First-principles data

At the r2SCAN on r2SCAN+rVV10 geometries level, a surface As atom (bonded to 3 Ga, and to Si of the adsorbate; 0.4 Å below the adsorbate-free surface's top heavy atom) beside reacted SiCl4 (split into Cl3Si (on As) and Cl (on Ga)) on clean (110) surface of GaAs (adsorption density 0.74 nm⁻²) (remark: other products may be lower) shows a Bader charge of As (ground state) of -0.78 e and a Bader charge of As (with the core hole, counting its charge) of -0.92 e.